revPBE predicts that B2 CoSi has a density of states within about 0.2 eV of the Fermi level of 0.844 states/eV per atom, a spin polarisation near the Fermi level of -57.43 % and a largest spin moment on one atom of 0.551 μB. PBE gives trigonal MoSnS3Se in P3m1 (cell parameters taken from VSnS3Se) (remark: doubtful) a density of states within about 0.2 eV of the Fermi level of 0.194 states/eV per atom. WC gives cubic IrSi2 in Fm-3m (+2.4% [001] uniaxial strain, lateral dimensions fixed) a density of states within about 0.2 eV of the Fermi level of 0.356 states/eV per atom and a mean Fermi velocity of 7.784 10⁵ m/s. PW91 predicts that YHf2Zr in Pmm2 (+3.6% uniaxial strain along [001]) has a density of states within about 0.2 eV of the Fermi level of 0.877 states/eV per atom and a mean Fermi velocity of 2.794 10⁵ m/s. r²SCAN+rVV10 predicts that a 2D sheet of WVSe2Te2 (uniaxially strained by +3% along a shortest lattice vector) has a density of states within about 0.2 eV of the Fermi level of 0.483 states/eV per atom. r2SCAN predicts that NdRh3C in Pm-3m (-1.5% biaxial strain in the (001) plane) (remark: doubtful) has a density of states within about 0.2 eV of the Fermi level of 0.159 states/eV per atom. LAK predicts that monoclinic W2MoGe3Si3 in Cm has a density of states within about 0.2 eV of the Fermi level of 0.078 states/eV per atom. PBEsol gives tetragonal SrCa6Ge in P4/mmm (remark: doubtful: the k-mesh, or the interpolation on it, may be too coarse) a density of states within about 0.2 eV of the Fermi level of 0.832 states/eV per atom.